DFT results

formula & symmetry & system & functional & result & measured \\
\hline
monoclinic Sc$_2$Te$_3$ & P2$_1$/m & - & GGA-PBEsol & incompressibility 32 GPa & - \\
tetragonal ScCoGe & P4/nmm & - & r²SCAN & theoretical E$_{gap}$ 0.00 eV & - \\
Tl3Si26 & R3m & - & r²SCAN+rVV10 & theoretical density 3.61 g cm⁻³; E$_{compound}$ − E$_{competing}$ phases 42 meV/atom; E$_{coh}$ per atom 4.52 eV per atom; N(E$_F$) 0.06 per eV per atom & - \\
monoclinic SrMnSiO$_5$ & C2/c & (100) surface plane & r²SCAN & ionization energy 6.41 eV & - \\
cubic KPbOF & F$\bar{4}$3m & - & r²SCAN & splitting between the spin-up and spin-down conduction band minima 0.00 eV; energy separation to the next conduction band at the CBM 0.87 eV; minimum VB1–VB2 splitting over states near the VBM 0.00 eV; smallest principal effective mass of holes 33.63 m_e; largest principal effective mass of holes 33.63 m_e; energy separation between the VBM and the opposite-spin valence band edge 0.00 eV & - \\
tetragonal ordered BaZr$_{0.25}$Ti$_{0.75}$O$_3$ & I4mm & - & HSE & theoretical E$_{gap}$ 3.54 eV & - \\
cubic Y$_4$Rh$_3$Pd$_9$ & Pm$\bar{3}$m & - & r²SCAN & atomic volume 17.0 Å3/atom & - \\
CsNi2Sb2 & I4/mmm & (001) surface, no spin & r²SCAN+rVV10 & electron work function 0.99 eV & - \\
orthorhombic PbBi & Cmcm & - & a learned potential, on a structure that the potential relaxed and DFT didn't & MLIP-relaxed volume (no DFT relaxation) 32.40 Å3/atom; E$_f$ (MLIP energy and geometry, not DFT-relaxed) 0.048 eV per atom; energy relative to competing phases from a machine-learning potential, on a geometry optimized with the potential but not with DFT 48 meV/atom & - \\
tetragonal Cd$_7$S$_6$Cl$_2$ & P$\bar{4}$m2 & - & r²SCAN+rVV10 & incompressibility 39 GPa & - \\
orthorhombic ScReN$_3$ & Cmcm & - & r²SCAN & theoretical density 8.87 g cm⁻³; E$_{compound}$ − E$_{competing}$ phases 136 meV/atom; E$_{coh}$ per atom 5.96 eV per atom; N(E$_F$) 0.28 per eV per atom & - \\
monoclinic Be$_2$Sc$_2$Al$_4$O$_{11}$ & C2/c & - & r²SCAN & theoretical density 3.65 g cm⁻³; E$_{coh}$ per atom 6.46 eV per atom & - \\
trigonal Ag$_{25}$Bi$_3$O$_{18}$ & P$\bar{3}$ & - & the study of doping limits (r²SCAN, against HSE06's band edges) & CBM energy minus n-type Fermi-level pinning energy -0.09 eV & - \\
rhombohedral ZrNb$_2$C$_2$ & R$\bar{3}$m & - & r²SCAN & shear modulus μ 133 GPa; modulus of elasticity 333 GPa & - \\
monoclinic PdAlTe$_2$ & P2/m & (001) surface plane & r²SCAN+rVV10 & specific surface energy 0.18 J m-2 & - \\
trigonal Si & P$\bar{3}$m1 & - & r²SCAN & incompressibility 71 GPa & Si (Fd-3m): bulk modulus 98 GPa (isothermal) \\